Calculated properties

- the reaction MoO(PhEt)* → Mo(PhEt)* + O* on Mo(111), PhEt: ethylbenzene: harmonic transition-state theory on optB88-vdW//rev-vdW-DF2 (remark: the same calculation in rev-vdW-DF2 missed its lab check on barriers) base-10 logarithm of the forward reaction rate constant in s⁻¹ at 200 °C 5.3, base-10 logarithm of the forward reaction rate constant in s⁻¹ at 300 °C 6.7, base-10 logarithm of the forward reaction rate constant in s⁻¹ at 400 °C 7.7, 300 °C reverse rate constant per site at unit coverages, log10(k/s⁻¹) 5.6
- dissociation of adsorbed CH3C(C)CH3 into adsorbed CH3C(C)CH2 and H on Ir(111): harmonic transition-state theory on optB88-vdW//rev-vdW-DF2 (remark: the same calculation in rev-vdW-DF2 missed its lab check on barriers) base-10 logarithm of the forward reaction rate constant in s⁻¹ at 200 °C 4.7, base-10 logarithm of the forward reaction rate constant in s⁻¹ at 300 °C 6.1, base-10 logarithm of the forward reaction rate constant in s⁻¹ at 400 °C 7.1, 300 °C reverse rate constant per site at unit coverages, log10(k/s⁻¹) 6.0
- the reaction Co(CH2CHCH2)(CO)* → Co(CH2CHCH2)* + CO* on Al/Co-terminated CoAl(110): harmonic transition-state theory on r2SCAN+rVV10//rev-vdW-DF2 (remark: the same calculation in rev-vdW-DF2 missed its lab check on barriers; the energy of spin polarization is rev-vdW-DF2's; the program warned about an electronic state; may be too high, as its change with spin is borrowed; the slab's lower magnetic state isn't used) base-10 logarithm of the forward reaction rate constant in s⁻¹ at 200 °C 9.9, base-10 logarithm of the forward reaction rate constant in s⁻¹ at 300 °C 10.5, base-10 logarithm of the forward reaction rate constant in s⁻¹ at 400 °C 11.0, 300 °C reverse rate constant per site at unit coverages, log10(k/s⁻¹) 7.1
- H2* → 2 H* on Cu(111): harmonic transition-state theory on r2SCAN+rVV10//rev-vdW-DF2 (remark: the same calculation in rev-vdW-DF2 missed its lab check on barriers) base-10 logarithm of the forward reaction rate constant in s⁻¹ at 200 °C 7.1, base-10 logarithm of the forward reaction rate constant in s⁻¹ at 300 °C 7.5, base-10 logarithm of the forward reaction rate constant in s⁻¹ at 400 °C 7.7, 300 °C reverse rate constant per site at unit coverages, log10(k/s⁻¹) 5.4, log10 of the reactive sticking coefficient at 300 °C -3.6
- reaction Ru(Me-amd)2(CO)2* → Ru(Me-amd)2(CO)* + CO* on Al-terminated RuAl(100), Me-amd: N,N'-dimethylacetamidinate: harmonic transition-state theory on RPBE//rev-vdW-DF2 (remark: DFT didn't follow the whole path) base-10 logarithm of the forward reaction rate constant in s⁻¹ at 200 °C 2.4, base-10 logarithm of the forward reaction rate constant in s⁻¹ at 300 °C 4.3, base-10 logarithm of the forward reaction rate constant in s⁻¹ at 400 °C 5.6, 300 °C reverse rate constant per site at unit coverages, log10(k/s⁻¹) -11.0, log10 of the reactive sticking coefficient at 300 °C -17.5
- the reaction CH3CHCH3* → CH3CCH3* + H* on Al-terminated Al3Ti(110): harmonic transition-state theory on RPBE//rev-vdW-DF2 base-10 logarithm of the forward reaction rate constant in s⁻¹ at 200 °C -4.3, base-10 logarithm of the forward reaction rate constant in s⁻¹ at 300 °C -1.4, base-10 logarithm of the forward reaction rate constant in s⁻¹ at 400 °C 0.7, 300 °C reverse rate constant per site at unit coverages, log10(k/s⁻¹) 4.1
- the reaction CH2C(CH)CH2* + O* → CH2C(C)CH2* + OH* on Ru(10-15): harmonic transition-state theory on optB88-vdW//rev-vdW-DF2 (remark: the same calculation in rev-vdW-DF2 missed its lab check on barriers) common logarithm of the rate constant of the forward reaction in s⁻¹ per site, at 200 °C and unit coverages -3.0, common logarithm of the rate constant of the forward reaction in s⁻¹ per site, at 300 °C and unit coverages -0.1, common logarithm of the rate constant of the forward reaction in s⁻¹ per site, at 400 °C and unit coverages 1.9, 300 °C reverse rate constant per site at unit coverages, log10(k/s⁻¹) -3.6
- *CH2CH → *CH2C + *H on the Co/Si-terminated CoSi2(110) facet: harmonic transition-state theory on r2SCAN+rVV10//rev-vdW-DF2 (remark: the same calculation in rev-vdW-DF2 missed its lab check on barriers) base-10 logarithm of the forward reaction rate constant in s⁻¹ at 200 °C 1.3, base-10 logarithm of the forward reaction rate constant in s⁻¹ at 300 °C 3.6, base-10 logarithm of the forward reaction rate constant in s⁻¹ at 400 °C 5.2, 300 °C reverse rate constant per site at unit coverages, log10(k/s⁻¹) 9.0
- elementary step SiFI2* + * → SiFI* + I* on TaSi2(10-12) with Si termination: harmonic transition-state theory on RPBE//rev-vdW-DF2 base-10 logarithm of the forward reaction rate constant in s⁻¹ at 200 °C 11.3, base-10 logarithm of the forward reaction rate constant in s⁻¹ at 300 °C 11.5, base-10 logarithm of the forward reaction rate constant in s⁻¹ at 400 °C 11.7
- the reaction SiClCH3* → CH3* + SiCl* on Co(0001): harmonic transition-state theory on RPBE//rev-vdW-DF2 base-10 logarithm of the forward reaction rate constant in s⁻¹ at 200 °C 2.7, base-10 logarithm of the forward reaction rate constant in s⁻¹ at 300 °C 4.3, base-10 logarithm of the forward reaction rate constant in s⁻¹ at 400 °C 5.5, 300 °C reverse rate constant per site at unit coverages, log10(k/s⁻¹) 6.8
- the reaction AlH2(N(CH3)3)* → AlH2* + N(CH3)3* on Al/Sc-terminated Al3Sc(111): harmonic transition-state theory on optB88-vdW//rev-vdW-DF2 (remark: the same calculation in rev-vdW-DF2 missed its lab check on barriers) base-10 logarithm of the forward reaction rate constant in s⁻¹ at 200 °C 7.4, base-10 logarithm of the forward reaction rate constant in s⁻¹ at 300 °C 8.5, base-10 logarithm of the forward reaction rate constant in s⁻¹ at 400 °C 9.3, 300 °C reverse rate constant per site at unit coverages, log10(k/s⁻¹) 8.5
- elementary step SiH3CH3* + * → SiH2CH3* + H* on NbSi2(10-12) with Si termination: harmonic transition-state theory on rev-vdW-DF2 (remark: this method missed its lab check on barriers) base-10 logarithm of the forward reaction rate constant in s⁻¹ at 200 °C 13.0, base-10 logarithm of the forward reaction rate constant in s⁻¹ at 300 °C 13.1, base-10 logarithm of the forward reaction rate constant in s⁻¹ at 400 °C 13.1, 300 °C reverse rate constant per site at unit coverages, log10(k/s⁻¹) 7.0, log10 of the reactive sticking coefficient at 300 °C 0.0
- dissociation of adsorbed BH2F into adsorbed BHF and H on W(110): harmonic transition-state theory on rev-vdW-DF2 (remark: this method missed its lab check on barriers) base-10 logarithm of the forward reaction rate constant in s⁻¹ at 200 °C 13.0, base-10 logarithm of the forward reaction rate constant in s⁻¹ at 300 °C 13.1, base-10 logarithm of the forward reaction rate constant in s⁻¹ at 400 °C 13.1, 300 °C reverse rate constant per site at unit coverages, log10(k/s⁻¹) 8.8, log10 of the reactive sticking coefficient at 300 °C 0.0
- dissociation of adsorbed Mo(NH)F3 into adsorbed MoNF3 and H on Mo/N-terminated β-Mo2N(001): harmonic transition-state theory on RPBE//rev-vdW-DF2 base-10 logarithm of the forward reaction rate constant in s⁻¹ at 200 °C 3.0, base-10 logarithm of the forward reaction rate constant in s⁻¹ at 300 °C 4.8, base-10 logarithm of the forward reaction rate constant in s⁻¹ at 400 °C 6.1, 300 °C reverse rate constant per site at unit coverages, log10(k/s⁻¹) 3.7
- dissociation of Al(N(CH3)2)2(acac)* into Al(N(CH3)2)(acac)* and N(CH3)2* on Al/Ni-terminated NiAl(110), acac: acetylacetonate: harmonic transition-state theory on optB88-vdW//rev-vdW-DF2 (remark: the same calculation in rev-vdW-DF2 missed its lab check on barriers) base-10 logarithm of the forward reaction rate constant in s⁻¹ at 200 °C 9.9, base-10 logarithm of the forward reaction rate constant in s⁻¹ at 300 °C 10.5, base-10 logarithm of the forward reaction rate constant in s⁻¹ at 400 °C 10.9, 300 °C reverse rate constant per site at unit coverages, log10(k/s⁻¹) 9.1, log10 of the reactive sticking coefficient at 300 °C 0.0
- the reaction Ta(NH2)F5* + H* → Ta(NH2)F4* + HF* on N-terminated ε-TaN(10-11): harmonic transition-state theory on rev-vdW-DF2 (remark: this method missed its lab check on barriers; a bond is so stretched that an adsorbate may be little more than its pieces; freeing the products takes more than this barrier; the barrier may be far too high, as the path may not begin at the reactant's lowest pose; the path may not begin at the reactant's pose; only an estimate, as no saddle converged; a reactant or product has no intact minimum) common logarithm of the rate constant of the forward reaction in s⁻¹ per site, at 200 °C and unit coverages -3.1, common logarithm of the rate constant of the forward reaction in s⁻¹ per site, at 300 °C and unit coverages -0.3, common logarithm of the rate constant of the forward reaction in s⁻¹ per site, at 400 °C and unit coverages 1.7